monoclinic HfO2 (-111) surface after fluorination (18.3 × 10¹⁴ F atoms/cm²), surface Hf atom (bonded to 4 F and O, and to 2 N of the adsorbate; 0.3 Å above the adsorbate-free surface's top heavy atom) beside intact adsorbed Sn(NMe2)4, adsorbed at a surface density of 0.76 × 10¹⁴ per cm² by HSE06 ΔSCF on r2SCAN+rVV10 geometries (remark: its lab check passed, but had no case like this; the surface is metastable, as it has a lower form; a bond of the surface opens; less sure, as electrons probably drifted into a level that the hole pulls down; less sure for a transition metal in a compound) => Hf 4f7/2 BE shift from the substrate signal 0.86 eV